{"formula": "orthorhombic GeAsSe", "sg": "#52", "case": "B substituting for Se (B_Se), using elemental reference phases for the atomic chemical potentials", "xc": "HSE06 hybrid DFT", "remark": "not checked against measurements", "favored charge state for the Fermi level at the gap center [e]": 1, "formation energy (charge +1, Fermi level at VBM) [eV]": 1.91}
{"formula": "interstitial H inside the layer in free-standing monolayer 1T-ZrSe2", "xc": "rev-vdW-DF2", "remark": "a further charge may be stable", "favoured charge state q for E_F in the middle of the gap [e]": -1}
{"formula": "Pb substituting for Mo in free-standing monolayer 2H-MoS2", "xc": "r²SCAN+rVV10", "favoured charge state q for E_F in the middle of the gap [e]": 0.00}
{"formula": "adsorbed Pd atom (Pd_ad) on free-standing monolayer 1T-SnSe2", "xc": "r²SCAN+rVV10", "favoured charge state q for E_F in the middle of the gap [e]": 0.00}
{"formula": "vanadium on Mo's site beside O on Se's site in free-standing monolayer 2H-MoSe2", "xc": "r²SCAN+rVV10", "favoured charge state q for E_F in the middle of the gap [e]": -1}
{"formula": "Al replacing one Sn atom in isolated 1L puckered SnSe", "xc": "HSE06 hybrid DFT", "remark": "a further charge may be stable", "favoured charge state q for E_F in the middle of the gap [e]": 1, "largest stable q (signed) [e]": 1, "q_min (stable charge states) [e]": -1}
{"formula": "an adatom of N on free-standing monolayer 1T-PtS2", "xc": "HSE06 hybrid DFT", "favoured charge state q for E_F in the middle of the gap [e]": 0.00, "largest stable q (signed) [e]": 1, "q_min (stable charge states) [e]": -1}
{"formula": "rhombohedral antimony tritelluride", "case": "interstitial W (W_i), using elemental reference phases for the atomic chemical potentials", "xc": "r²SCAN+rVV10 with HSE06 band edges", "remark": "an unsure finite-size correction; a lower state may be missing; not checked against measurements", "favored charge state for the Fermi level at the gap center [e]": 0.00}